Simulation summary

Task: estimate the M05 result for magnesium indium selenide (space group P-42m).
Answer: calculated maximum bandgap in the neighbourhood of the Fermi energy 3.089 eV and calculated ε(lowest unoccupied) − ε(highest occupied) 3.089 eV

Task: estimate the PBEsol result for YTi$_{2}$Rh$_{3}$ (space group P4/mmm).
Answer: bulk modulus K 161 GPa